Relaxed structures from a DFT study of an adlayer of C2H5 on Al-terminated NiAl(100)

They can include metastable forms and reference structures, such as a clean host or a free molecule. Learned potentials proposed many of the starting structures, and made any amorphous part.

A slab (Al48C18H45Ni36), relaxed in rev-vdW-DF2 with the first 48 atoms held:
147
Lattice="10.3862 0 0 -3.9947 9.5872 0 0 0 25" pbc="T T F"
Al 1.997 0.4 6
Al 5.992 1.198 6
Al -0.399 1.997 6
Al 3.595 2.796 6
Al 7.59 3.595 6
Al 1.198 4.394 6
Al 5.193 5.193 6
Al -1.198 5.992 6
Al 2.796 6.791 6
Al 6.791 7.59 6
Al 0.399 8.389 6
Al 4.394 9.188 6
Ni 0 0 7.44
Ni 3.995 0.799 7.44
Ni 7.989 1.598 7.44
Ni 1.598 2.397 7.44
Ni 5.593 3.196 7.44
Ni -0.799 3.995 7.44
Ni 3.196 4.794 7.44
Ni 7.19 5.593 7.44
Ni 0.799 6.392 7.44
Ni 4.794 7.19 7.44
Ni -1.598 7.989 7.44
Ni 2.397 8.788 7.44
Al 1.997 0.4 8.881
Al 5.992 1.198 8.881
Al -0.399 1.997 8.881
Al 3.595 2.796 8.881
Al 7.59 3.595 8.881
Al 1.198 4.394 8.881
Al 5.193 5.193 8.881
Al -1.198 5.992 8.881
Al 2.796 6.791 8.881
Al 6.791 7.59 8.881
Al 0.399 8.389 8.881
Al 4.394 9.188 8.881
Ni 0 0 10.321
Ni 3.995 0.799 10.321
Ni 7.989 1.598 10.321
Ni 1.598 2.397 10.321
Ni 5.593 3.196 10.321
Ni -0.799 3.995 10.321
Ni 3.196 4.794 10.321
Ni 7.19 5.593 10.321
Ni 0.799 6.392 10.321
Ni 4.794 7.19 10.321
Ni -1.598 7.989 10.321
Ni 2.397 8.788 10.321
Al 1.989 0.382 11.749
Al 5.977 1.17 11.684
Al -0.382 2.002 11.69
Al 3.605 2.805 11.731
Al 7.6 3.612 11.728
Al 5.189 5.208 11.692
Al 2.783 6.76 11.747
Al 4.404 9.194 11.736
Al 1.172 4.394 11.764
Al -1.178 6.03 11.759
Al 6.802 7.572 11.76
Al 0.394 8.389 11.779
Ni 7.988 1.627 13.118
Ni 5.619 3.18 13.114
Ni 3.933 0.829 13.197
Ni 1.68 2.382 13.174
Ni -0.846 4.065 13.206
Ni 3.123 4.753 13.207
Ni 7.26 5.594 13.19
Ni 4.758 7.222 13.178
Ni 2.439 8.713 13.165
Ni 6.402 9.518 13.192
Ni 0.801 6.398 13.268
Ni -1.595 8.023 13.281
Al -0.395 1.997 14.336
Al 5.194 5.191 14.345
Al 6.002 1.173 14.355
Al 4.374 9.245 14.635
Al 1.933 0.43 14.707
Al 3.676 2.874 14.689
Al 7.531 3.585 14.663
Al 1.082 4.286 14.698
Al -1.175 6.093 14.731
Al 2.753 6.716 14.688
Al 6.699 7.499 14.7
Al 0.476 8.53 14.696
H 5.909 0.549 16.302
H 9.618 0.977 16.379
H 1.694 2.591 16.426
H 5.819 5.711 16.374
C 9.005 0.054 16.527
H 5.36 2.483 16.453
H 3.79 5.458 16.497
H 0.105 7.285 16.521
H 2.246 8.468 16.499
C 1.389 9.157 16.502
H 8.615 2.51 16.577
C 4.272 2.62 16.614
C 8.042 3.451 16.6
C 1.296 3.602 16.612
H -1.558 4.22 16.636
H 0.296 5.602 16.65
H 7.486 6.046 16.593
C -0.493 6.366 16.641
C 3.28 6.434 16.619
C 6.519 6.567 16.567
H -2.599 8.551 16.6
H 3.875 1.603 16.735
H 4.106 7.158 16.66
H 5.801 8.897 16.681
H -0.978 9.081 16.708
C -2.001 9.475 16.654
H 2.196 4.196 16.822
C 8.233 0.212 17.828
H 7.43 0.95 17.753
H -0.254 2.712 17.888
C 0.488 3.518 17.912
C 7.282 3.49 17.918
C 1.678 0.567 17.983
H 6.595 2.646 18.037
C 4.125 3.342 17.956
H 4.578 4.341 17.954
H 6.685 4.401 18.029
H 1.742 5.744 18.049
C -1.112 6.449 18.037
C 2.603 6.418 17.992
C 6.201 7.051 17.991
C 0.896 9.284 17.953
H 4.219 0.542 18.115
H 0.621 0.843 18.066
H 2.263 1.477 18.149
H 5.144 7.284 18.137
H 3.78 8.853 18.138
H -0.047 4.431 18.172
H -1.674 7.377 18.174
H 3.085 3.458 18.274
H -1.79 5.62 18.271
H 2.251 7.406 18.297
H 6.763 7.951 18.269
H 0.362 8.386 18.281
H 1.742 9.426 18.644
H 8.895 0.529 18.655
H 6.46 6.28 18.736
H 4.631 2.772 18.755
H 1.156 3.298 18.764
H 7.981 3.447 18.773
H 3.316 6.086 18.767
H -0.323 6.437 18.811
H -2.092 9.48 18.83

A slab (Al48C20H50Ni36), relaxed in rev-vdW-DF2 with the first 48 atoms held:
154
Lattice="10.3862 0 0 -3.9947 9.5872 0 0 0 25" pbc="T T F"
Al 1.997 0.4 6
Al 5.992 1.198 6
Al -0.399 1.997 6
Al 3.595 2.796 6
Al 7.59 3.595 6
Al 1.198 4.394 6
Al 5.193 5.193 6
Al -1.198 5.992 6
Al 2.796 6.791 6
Al 6.791 7.59 6
Al 0.399 8.389 6
Al 4.394 9.188 6
Ni 0 0 7.44
Ni 3.995 0.799 7.44
Ni 7.989 1.598 7.44
Ni 1.598 2.397 7.44
Ni 5.593 3.196 7.44
Ni -0.799 3.995 7.44
Ni 3.196 4.794 7.44
Ni 7.19 5.593 7.44
Ni 0.799 6.392 7.44
Ni 4.794 7.19 7.44
Ni -1.598 7.989 7.44
Ni 2.397 8.788 7.44
Al 1.997 0.4 8.881
Al 5.992 1.198 8.881
Al -0.399 1.997 8.881
Al 3.595 2.796 8.881
Al 7.59 3.595 8.881
Al 1.198 4.394 8.881
Al 5.193 5.193 8.881
Al -1.198 5.992 8.881
Al 2.796 6.791 8.881
Al 6.791 7.59 8.881
Al 0.399 8.389 8.881
Al 4.394 9.188 8.881
Ni 0 0 10.321
Ni 3.995 0.799 10.321
Ni 7.989 1.598 10.321
Ni 1.598 2.397 10.321
Ni 5.593 3.196 10.321
Ni -0.799 3.995 10.321
Ni 3.196 4.794 10.321
Ni 7.19 5.593 10.321
Ni 0.799 6.392 10.321
Ni 4.794 7.19 10.321
Ni -1.598 7.989 10.321
Ni 2.397 8.788 10.321
Al 1.966 0.358 11.717
Al 6.016 1.239 11.723
Al 3.608 2.826 11.677
Al 0.4 8.354 11.669
Al -0.41 1.985 11.76
Al 7.627 3.619 11.759
Al 1.203 4.363 11.751
Al 5.194 5.242 11.761
Al -1.202 5.949 11.761
Al 2.792 6.82 11.758
Al 6.755 7.568 11.761
Al 4.394 9.207 11.759
Ni 3.987 0.786 13.004
Ni 1.614 2.32 13.134
Ni 5.657 3.29 13.132
Ni -1.649 7.904 13.14
Ni 7.993 1.661 13.234
Ni 3.187 4.864 13.18
Ni 0.806 6.29 13.187
Ni 2.406 8.888 13.167
Ni 6.352 9.534 13.22
Ni -0.748 3.944 13.28
Ni 7.187 5.592 13.287
Ni 4.743 7.255 13.277
Al 3.608 2.789 14.341
Al 0.407 8.386 14.305
Al 2.064 0.327 14.532
Al 5.881 1.323 14.571
Al -0.264 1.891 14.674
Al 7.692 3.632 14.747
Al 1.257 4.308 14.697
Al 5.118 5.16 14.68
Al -1.126 6.028 14.685
Al 2.739 6.887 14.662
Al 6.766 7.572 14.715
Al 4.293 9.326 14.743
H 3.696 1.619 15.995
H -0.077 7.681 16.1
H 0.84 9.306 16.076
H 4.757 3.054 16.174
C 4.73 1.948 16.252
H 6.568 0.651 16.417
H 1.777 2.541 16.413
C -1.354 9.402 16.41
C 1.866 3.628 16.541
H 2.95 3.832 16.483
H 5.197 7.986 16.532
H 2.902 8.581 16.545
C -0.009 8.725 16.49
H 6.437 9.172 16.53
H 2.797 5.567 16.583
H 1.239 6.294 16.561
H 4.654 6.398 16.644
C 2.309 6.54 16.615
C 6.287 8.088 16.619
C 3.414 9.543 16.595
H 8.951 1.554 16.681
C -0.408 1.91 16.671
H 7.28 2.222 16.673
H -0.513 3.002 16.728
C 7.315 3.312 16.707
H 6.27 3.607 16.66
H -0.849 4.787 16.716
C 5.138 5.419 16.687
H -2.295 5.722 16.732
H 6.209 5.66 16.733
C -1.2 5.832 16.71
H -2.082 8.642 16.692
H 2.564 0.599 17.17
H 0.343 8.511 17.504
C 4.808 1.678 17.769
H 4.81 0.616 18.02
C 0.233 1.42 17.971
H 1.312 1.57 18.042
C 1.442 3.988 17.968
C 4.759 4.83 18.046
C 2.62 7.113 17.997
C 6.663 7.648 18.047
C 7.806 0.221 18.055
C 7.783 3.699 18.111
H 3.711 4.537 18.131
C -0.788 6.43 18.061
H 7.035 6.623 18.125
H 3.673 7.383 18.111
H 0.047 0.367 18.154
H 8.118 1.249 18.245
H 5.722 2.097 18.197
H 0.374 3.859 18.152
H 1.668 5.018 18.214
H 0.292 6.487 18.2
H -1.201 7.426 18.237
H 2.031 8.003 18.241
H 3.953 2.137 18.29
H 8.862 3.61 18.277
H 5.356 3.964 18.324
H 7.495 4.721 18.382
H 4.623 9.164 18.397
H -2.956 8.297 18.488
H 6.953 0.038 18.726
H 1.966 3.365 18.712
H 5.795 7.7 18.724
H -0.208 1.951 18.833
H 4.934 5.583 18.834
H 2.417 6.39 18.804
H 7.306 3.049 18.868
H -1.166 5.794 18.879

A slab (Al48C20H50Ni36), relaxed in rev-vdW-DF2 with the first 48 atoms held:
154
Lattice="10.3862 0 0 -3.9947 9.5872 0 0 0 25" pbc="T T F"
Al 1.997 0.4 6
Al 5.992 1.198 6
Al -0.399 1.997 6
Al 3.595 2.796 6
Al 7.59 3.595 6
Al 1.198 4.394 6
Al 5.193 5.193 6
Al -1.198 5.992 6
Al 2.796 6.791 6
Al 6.791 7.59 6
Al 0.399 8.389 6
Al 4.394 9.188 6
Ni 0 0 7.44
Ni 3.995 0.799 7.44
Ni 7.989 1.598 7.44
Ni 1.598 2.397 7.44
Ni 5.593 3.196 7.44
Ni -0.799 3.995 7.44
Ni 3.196 4.794 7.44
Ni 7.19 5.593 7.44
Ni 0.799 6.392 7.44
Ni 4.794 7.19 7.44
Ni -1.598 7.989 7.44
Ni 2.397 8.788 7.44
Al 1.997 0.4 8.881
Al 5.992 1.198 8.881
Al -0.399 1.997 8.881
Al 3.595 2.796 8.881
Al 7.59 3.595 8.881
Al 1.198 4.394 8.881
Al 5.193 5.193 8.881
Al -1.198 5.992 8.881
Al 2.796 6.791 8.881
Al 6.791 7.59 8.881
Al 0.399 8.389 8.881
Al 4.394 9.188 8.881
Ni 0 0 10.321
Ni 3.995 0.799 10.321
Ni 7.989 1.598 10.321
Ni 1.598 2.397 10.321
Ni 5.593 3.196 10.321
Ni -0.799 3.995 10.321
Ni 3.196 4.794 10.321
Ni 7.19 5.593 10.321
Ni 0.799 6.392 10.321
Ni 4.794 7.19 10.321
Ni -1.598 7.989 10.321
Ni 2.397 8.788 10.321
Al 1.987 0.37 11.747
Al 5.955 1.166 11.741
Al -0.418 1.981 11.669
Al 3.6 2.794 11.671
Al 7.609 3.605 11.713
Al 1.233 4.434 11.731
Al 5.209 5.226 11.746
Al -1.189 6.022 11.762
Al 2.795 6.828 11.78
Al 6.787 7.587 11.757
Al 0.397 8.358 11.78
Al 4.384 9.155 11.767
Ni 7.913 1.546 13.095
Ni 1.587 2.41 13.061
Ni 5.605 3.197 13.091
Ni -0.723 4.044 13.106
Ni 3.948 0.721 13.184
Ni 3.249 4.867 13.154
Ni 7.204 5.618 13.195
Ni 6.4 9.539 13.213
Ni 0.821 6.386 13.288
Ni 4.82 7.213 13.29
Ni -1.637 7.971 13.259
Ni 2.355 8.797 13.304
Al -0.415 2.046 14.31
Al 3.591 2.797 14.329
Al 7.581 3.562 14.44
Al 1.315 4.373 14.633
Al 1.989 0.497 14.674
Al 5.898 1.226 14.676
Al 5.204 5.078 14.674
Al -1.232 5.81 14.731
Al 2.889 6.827 14.741
Al 6.8 7.512 14.749
Al 0.287 8.28 14.745
Al 4.431 9.331 14.703
H 9.513 1.72 16.104
H -0.35 3.509 16.192
H 1.316 2.253 16.302
C 7.901 3.06 16.312
H 4.145 1.669 16.419
H 5.357 2.943 16.4
H 2.85 3.21 16.388
H 2.976 4.92 16.436
H 0.493 0.759 16.538
C 1.487 1.202 16.526
C 5.231 1.859 16.527
H 7.35 2.139 16.497
C -1.053 2.739 16.539
C 2.222 4.128 16.486
H 6.553 5.601 16.62
H -2.371 8.428 16.643
H 6.35 8.881 16.566
H -0.669 9.541 16.621
C 5.489 5.326 16.657
C -1.057 5.802 16.749
H 4.978 6.297 16.726
H 1.515 6.467 16.676
C 2.47 7.008 16.708
H 2.165 8.049 16.673
C 6.999 8.011 16.687
C 0.087 8.753 16.694
H 1.013 9.334 16.682
C 4.202 9.391 16.728
H 3.112 9.531 16.749
H 0.036 5.91 16.768
H -1.394 6.841 16.802
H 4.319 8.299 16.768
H 7.525 3.812 16.996
H -0.761 2.512 17.57
C 1.638 4.111 17.899
C 1.995 1.097 17.963
C 5.609 1.512 17.982
H 0.871 3.351 18.035
H 4.338 3.989 18.003
C 5.263 4.575 17.968
C 8.7 0.334 18.078
H 2.927 1.651 18.126
C -1.427 5.171 18.101
C 3.064 6.797 18.098
C 6.758 7.542 18.118
C -0.034 8.152 18.096
H 9.789 0.384 18.178
H 5.82 0.452 18.157
H 6.078 3.882 18.182
H 1.192 5.075 18.16
H 0.546 7.24 18.246
H 2.166 0.068 18.279
H 8.297 1.324 18.311
H 6.499 2.06 18.305
H -0.927 4.223 18.3
H 7.89 5 18.251
H 3.296 5.76 18.325
H 3.977 7.371 18.272
H 5.702 7.358 18.327
H 7.294 6.638 18.393
H -1.067 7.908 18.364
H 1.255 1.511 18.669
H 4.806 1.792 18.681
H 2.412 3.905 18.656
H 5.242 5.281 18.813
H -3.313 8.326 18.829
H 0.311 8.882 18.85
H -1.106 5.848 18.912
H 2.355 7.138 18.873
H 4.347 9.261 18.888

A slab (Al48C20H50Ni36), relaxed in rev-vdW-DF2 with the first 48 atoms held:
154
Lattice="10.3862 0 0 -3.9947 9.5872 0 0 0 25" pbc="T T F"
Al 1.997 0.4 6
Al 5.992 1.198 6
Al -0.399 1.997 6
Al 3.595 2.796 6
Al 7.59 3.595 6
Al 1.198 4.394 6
Al 5.193 5.193 6
Al -1.198 5.992 6
Al 2.796 6.791 6
Al 6.791 7.59 6
Al 0.399 8.389 6
Al 4.394 9.188 6
Ni 0 0 7.44
Ni 3.995 0.799 7.44
Ni 7.989 1.598 7.44
Ni 1.598 2.397 7.44
Ni 5.593 3.196 7.44
Ni -0.799 3.995 7.44
Ni 3.196 4.794 7.44
Ni 7.19 5.593 7.44
Ni 0.799 6.392 7.44
Ni 4.794 7.19 7.44
Ni -1.598 7.989 7.44
Ni 2.397 8.788 7.44
Al 1.997 0.4 8.881
Al 5.992 1.198 8.881
Al -0.399 1.997 8.881
Al 3.595 2.796 8.881
Al 7.59 3.595 8.881
Al 1.198 4.394 8.881
Al 5.193 5.193 8.881
Al -1.198 5.992 8.881
Al 2.796 6.791 8.881
Al 6.791 7.59 8.881
Al 0.399 8.389 8.881
Al 4.394 9.188 8.881
Ni 0 0 10.321
Ni 3.995 0.799 10.321
Ni 7.989 1.598 10.321
Ni 1.598 2.397 10.321
Ni 5.593 3.196 10.321
Ni -0.799 3.995 10.321
Ni 3.196 4.794 10.321
Ni 7.19 5.593 10.321
Ni 0.799 6.392 10.321
Ni 4.794 7.19 10.321
Ni -1.598 7.989 10.321
Ni 2.397 8.788 10.321
Al 1.981 0.366 11.747
Al 5.953 1.162 11.733
Al -0.416 1.982 11.669
Al 3.594 2.794 11.667
Al 7.609 3.614 11.708
Al 1.231 4.436 11.739
Al 5.207 5.231 11.748
Al -1.189 6.024 11.766
Al 2.797 6.826 11.786
Al 6.794 7.589 11.765
Al 0.4 8.354 11.778
Al 4.384 9.152 11.766
Ni 7.913 1.56 13.074
Ni 1.585 2.404 13.069
Ni 5.599 3.189 13.065
Ni -0.728 4.044 13.108
Ni 3.934 0.716 13.165
Ni 3.244 4.868 13.166
Ni 7.199 5.632 13.207
Ni 6.39 9.54 13.214
Ni 0.81 6.401 13.312
Ni 4.832 7.212 13.308
Ni -1.597 7.97 13.283
Ni 2.355 8.791 13.296
Al -0.419 2.049 14.314
Al 3.595 2.791 14.322
Al 7.569 3.561 14.428
Al 5.897 1.217 14.634
Al 1.306 4.373 14.644
Al 1.988 0.475 14.674
Al 5.211 5.061 14.663
Al -1.228 5.804 14.739
Al 2.876 6.831 14.745
Al 4.418 9.343 14.686
Al 6.866 7.555 14.765
Al 0.348 8.329 14.81
H 9.431 1.724 16.091
H -0.39 3.504 16.192
H 4.048 1.72 16.286
H 1.298 2.223 16.282
H 5.306 2.945 16.331
C 7.856 3.096 16.311
C 5.143 1.864 16.43
H 2.783 3.21 16.42
H 0.421 0.77 16.47
C 1.438 1.165 16.503
H 7.271 2.208 16.534
C -1.106 2.743 16.536
C 2.164 4.13 16.512
H 2.927 4.914 16.461
H 6.956 0.228 16.629
H -1.313 8.474 16.632
C 5.404 5.194 16.665
H 6.429 5.593 16.665
H 4.768 6.083 16.723
H 1.517 6.444 16.744
C 2.442 7.033 16.723
H 5.479 7.589 16.668
C 6.527 7.89 16.725
H 2.077 8.064 16.692
H 3.959 8.445 16.716
H 6.455 8.969 16.653
C 4.022 9.531 16.669
H 3.82 0.143 16.786
C -1.133 5.793 16.763
H -0.051 5.984 16.8
H -1.565 6.797 16.801
C -0.232 8.645 16.753
H 7.51 3.891 16.959
H -0.813 2.504 17.565
C 5.467 1.461 17.876
C 1.575 4.125 17.924
H 5.659 0.397 17.987
C 8.547 0.374 18.044
C 1.883 1.045 17.956
H 4.292 3.846 18.021
C 5.206 4.449 17.98
H 9.638 0.38 18.134
H 0.802 3.37 18.062
C -1.509 5.167 18.115
C 3.138 6.822 18.073
H 2.815 1.588 18.157
H 6.36 1.975 18.241
H 6.042 3.785 18.207
H 1.136 5.093 18.185
H 4.131 7.281 18.158
C 6.967 7.57 18.156
C 0.165 8.163 18.155
H 2.026 0.012 18.267
H 8.191 1.368 18.336
H -1.064 4.191 18.31
H 7.8 5.075 18.27
H 3.263 5.768 18.311
H 0.143 7.081 18.285
H -2.342 7.626 18.332
H 6.642 6.575 18.47
H 1.165 8.477 18.453
H 1.123 1.47 18.635
H 4.658 1.72 18.574
H 2.348 3.913 18.682
H 5.155 5.167 18.816
H 4.177 9.272 18.82
H -1.156 5.823 18.93
H 2.532 7.247 18.89
H 6.497 8.278 18.859
H -0.512 8.591 18.915

A slab (Al48C20H50Ni36), relaxed in rev-vdW-DF2 with the first 48 atoms held:
154
Lattice="10.3862 0 0 -3.9947 9.5872 0 0 0 25" pbc="T T F"
Al 1.997 0.4 6
Al 5.992 1.198 6
Al -0.399 1.997 6
Al 3.595 2.796 6
Al 7.59 3.595 6
Al 1.198 4.394 6
Al 5.193 5.193 6
Al -1.198 5.992 6
Al 2.796 6.791 6
Al 6.791 7.59 6
Al 0.399 8.389 6
Al 4.394 9.188 6
Ni 0 0 7.44
Ni 3.995 0.799 7.44
Ni 7.989 1.598 7.44
Ni 1.598 2.397 7.44
Ni 5.593 3.196 7.44
Ni -0.799 3.995 7.44
Ni 3.196 4.794 7.44
Ni 7.19 5.593 7.44
Ni 0.799 6.392 7.44
Ni 4.794 7.19 7.44
Ni -1.598 7.989 7.44
Ni 2.397 8.788 7.44
Al 1.997 0.4 8.881
Al 5.992 1.198 8.881
Al -0.399 1.997 8.881
Al 3.595 2.796 8.881
Al 7.59 3.595 8.881
Al 1.198 4.394 8.881
Al 5.193 5.193 8.881
Al -1.198 5.992 8.881
Al 2.796 6.791 8.881
Al 6.791 7.59 8.881
Al 0.399 8.389 8.881
Al 4.394 9.188 8.881
Ni 0 0 10.321
Ni 3.995 0.799 10.321
Ni 7.989 1.598 10.321
Ni 1.598 2.397 10.321
Ni 5.593 3.196 10.321
Ni -0.799 3.995 10.321
Ni 3.196 4.794 10.321
Ni 7.19 5.593 10.321
Ni 0.799 6.392 10.321
Ni 4.794 7.19 10.321
Ni -1.598 7.989 10.321
Ni 2.397 8.788 10.321
Al 1.98 0.371 11.747
Al 5.953 1.157 11.726
Al -0.427 1.982 11.716
Al 3.58 2.793 11.668
Al 7.604 3.61 11.666
Al 1.238 4.431 11.742
Al 5.213 5.231 11.749
Al -1.185 6.029 11.759
Al 2.803 6.824 11.784
Al 6.798 7.598 11.769
Al 0.404 8.353 11.778
Al 4.391 9.15 11.768
Ni 7.899 1.551 13.079
Ni 1.543 2.399 13.09
Ni 5.586 3.18 13.068
Ni -0.732 4.057 13.081
Ni 3.942 0.718 13.159
Ni 3.26 4.876 13.168
Ni 7.206 5.636 13.208
Ni 6.391 9.563 13.222
Ni 0.83 6.396 13.315
Ni 4.848 7.217 13.312
Ni -1.588 7.972 13.281
Ni 2.372 8.78 13.292
Al 3.571 2.791 14.312
Al 7.593 3.544 14.305
Al -0.444 2.051 14.468
Al 5.876 1.187 14.612
Al 1.313 4.368 14.65
Al 2.01 0.461 14.663
Al 5.226 5.052 14.666
Al -1.207 5.832 14.713
Al 4.44 9.351 14.704
Al 2.898 6.834 14.751
Al 6.874 7.561 14.769
Al 0.363 8.319 14.809
H 7.345 2.29 16.04
H 7.73 4.112 16.152
H 4.126 1.731 16.304
H 1.416 2.206 16.278
C -0.933 2.763 16.265
H 0.474 0.81 16.428
C 5.224 1.853 16.445
H 5.387 2.934 16.352
H 2.853 3.241 16.411
H -0.367 3.692 16.383
C 1.514 1.144 16.495
C 8.002 3.066 16.459
C 2.205 4.143 16.507
H 2.948 4.945 16.464
H -1.28 8.482 16.637
C 8.072 0.006 16.684
H 7.027 0.338 16.652
C 5.456 5.178 16.669
H 6.479 5.581 16.684
C -1.137 5.808 16.748
H 4.831 6.076 16.728
C 2.485 7.058 16.732
H 5.489 7.637 16.677
C 6.551 7.89 16.735
H 2.13 8.093 16.699
H 6.533 8.974 16.673
H 3.874 0.129 16.797
H -0.052 5.994 16.777
H 1.552 6.48 16.764
H -1.57 6.807 16.814
H 3.963 8.514 16.763
C -0.196 8.631 16.761
H -0.606 2.102 17.064
H 7.685 3.115 17.504
C 5.539 1.427 17.884
C 1.607 4.111 17.915
H 5.677 0.354 17.986
C 8.645 0.433 18.042
C 1.925 1.008 17.955
H 0.825 3.359 18.029
H 4.316 3.839 18.009
C 5.236 4.433 17.982
H 9.729 0.322 18.134
C -1.495 5.136 18.084
C 3.187 6.843 18.078
H 2.876 1.51 18.171
H 6.058 3.758 18.225
H -1.018 4.164 18.24
H 7.815 5.011 18.228
H 1.169 5.079 18.185
H 4.183 7.296 18.159
C 6.978 7.54 18.163
C 0.185 8.135 18.162
H 8.409 1.469 18.313
H 6.459 1.884 18.257
H 3.303 5.786 18.317
H 0.161 7.053 18.288
H -1.979 9.56 18.277
H -2.333 7.607 18.35
H 6.665 6.536 18.456
H 1.183 8.445 18.475
H 1.172 1.474 18.614
H 4.744 1.721 18.585
H 2.373 3.887 18.676
H 5.181 5.149 18.819
H 4.204 9.401 18.842
H -1.161 5.778 18.917
H 2.588 7.273 18.899
H 6.494 8.226 18.877
H -0.499 8.561 18.916

A slab (Al48C24H60Ni36), relaxed in rev-vdW-DF2 with the first 48 atoms held:
168
Lattice="10.3862 0 0 -3.9947 9.5872 0 0 0 25" pbc="T T F"
Al 1.997 0.4 6
Al 5.992 1.198 6
Al -0.399 1.997 6
Al 3.595 2.796 6
Al 7.59 3.595 6
Al 1.198 4.394 6
Al 5.193 5.193 6
Al -1.198 5.992 6
Al 2.796 6.791 6
Al 6.791 7.59 6
Al 0.399 8.389 6
Al 4.394 9.188 6
Ni 0 0 7.44
Ni 3.995 0.799 7.44
Ni 7.989 1.598 7.44
Ni 1.598 2.397 7.44
Ni 5.593 3.196 7.44
Ni -0.799 3.995 7.44
Ni 3.196 4.794 7.44
Ni 7.19 5.593 7.44
Ni 0.799 6.392 7.44
Ni 4.794 7.19 7.44
Ni -1.598 7.989 7.44
Ni 2.397 8.788 7.44
Al 1.997 0.4 8.881
Al 5.992 1.198 8.881
Al -0.399 1.997 8.881
Al 3.595 2.796 8.881
Al 7.59 3.595 8.881
Al 1.198 4.394 8.881
Al 5.193 5.193 8.881
Al -1.198 5.992 8.881
Al 2.796 6.791 8.881
Al 6.791 7.59 8.881
Al 0.399 8.389 8.881
Al 4.394 9.188 8.881
Ni 0 0 10.321
Ni 3.995 0.799 10.321
Ni 7.989 1.598 10.321
Ni 1.598 2.397 10.321
Ni 5.593 3.196 10.321
Ni -0.799 3.995 10.321
Ni 3.196 4.794 10.321
Ni 7.19 5.593 10.321
Ni 0.799 6.392 10.321
Ni 4.794 7.19 10.321
Ni -1.598 7.989 10.321
Ni 2.397 8.788 10.321
Al 1.995 0.388 11.749
Al 6.006 1.21 11.733
Al -0.404 2.002 11.742
Al 3.594 2.789 11.739
Al 7.587 3.583 11.749
Al 1.212 4.405 11.733
Al 5.189 5.197 11.742
Al -1.199 5.984 11.739
Al 2.794 6.779 11.749
Al 6.805 7.601 11.734
Al 0.396 8.393 11.742
Al 4.394 9.18 11.739
Ni 4.024 0.809 13.125
Ni -0.769 4.005 13.125
Ni 4.823 7.201 13.125
Ni 10.365 0.03 13.171
Ni 8.005 1.53 13.195
Ni 1.595 2.411 13.17
Ni 5.572 3.225 13.171
Ni 3.211 4.726 13.195
Ni 7.188 5.606 13.17
Ni 0.778 6.421 13.171
Ni -1.582 7.922 13.195
Ni 2.394 8.802 13.17
Al 2.088 0.408 14.545
Al 7.68 3.604 14.545
Al 2.887 6.8 14.545
Al 5.95 1.3 14.576
Al 1.157 4.495 14.576
Al 6.749 7.691 14.576
Al -0.381 2.003 14.662
Al 5.212 5.199 14.661
Al 0.418 8.395 14.661
Al 3.473 2.74 14.775
Al -1.321 5.936 14.775
Al 4.272 9.132 14.775
H 0.35 0.35 16.323
H 1.423 1.721 16.336
H 8.834 2.11 16.287
H 7.165 2.383 16.319
H 5.943 3.546 16.322
H 7.016 4.916 16.335
H 4.041 5.308 16.287
H 2.371 5.58 16.32
H 1.149 6.741 16.322
H 2.222 8.112 16.335
H -0.752 8.504 16.287
H -2.422 8.775 16.319
H 4.299 1.123 16.361
C 8.117 2.921 16.361
H -0.494 4.319 16.361
C 3.323 6.118 16.361
H 5.098 7.513 16.361
C -1.47 9.314 16.361
H 5.689 0.125 16.514
H 7.508 0.835 16.539
C 5.382 1.167 16.488
C 0.367 1.434 16.461
H 0.896 3.321 16.514
H 2.716 4.032 16.539
C 0.589 4.363 16.488
C 5.96 4.629 16.46
H 6.489 6.517 16.514
H -2.078 7.228 16.539
C 6.181 7.558 16.488
C 1.166 7.825 16.46
H 9.097 0.266 16.709
H 4.304 3.462 16.709
H -0.489 6.658 16.708
C 3.268 3.135 16.779
C -1.525 6.33 16.778
C 4.067 9.525 16.779
C 2.671 0.298 17.74
C 8.264 3.493 17.739
C 3.47 6.69 17.74
C 5.71 1.741 17.849
C 0.916 4.937 17.849
C 6.509 8.132 17.849
H 3.679 0.611 17.939
H 2.044 1.147 17.886
C -0.01 1.693 17.922
H -1.114 3.805 17.938
H 7.638 4.343 17.884
C 5.583 4.889 17.921
H 4.478 7.003 17.938
H 2.843 7.539 17.886
C 0.789 8.085 17.921
H 5.356 2.747 17.998
H 0.562 5.943 17.998
H 6.154 9.138 17.998
H 9.324 1.552 18.112
H 6.767 1.746 18.054
H 4.531 4.747 18.111
H 1.974 4.942 18.054
H -0.263 7.944 18.111
H -2.82 8.138 18.054
H 0.229 2.698 18.245
H 5.821 5.894 18.243
H 1.028 9.089 18.243
C 3.018 2.964 18.3
C -1.776 6.159 18.3
C 3.817 9.355 18.301
H 8.009 2.785 18.542
H 3.217 5.981 18.543
H -1.577 9.176 18.542
H 0.505 1.022 18.618
H 1.976 2.79 18.556
H 6.099 4.218 18.617
H 7.569 5.986 18.555
H 1.304 7.414 18.617
H 2.775 9.181 18.557
H 5.269 1.151 18.671
H 0.476 4.346 18.672
H 6.068 7.542 18.671
H 8.074 0.702 18.821
H 3.602 2.196 18.796
H 3.281 3.897 18.821
H -1.192 5.391 18.796
H -1.512 7.093 18.82
H 4.401 8.588 18.797
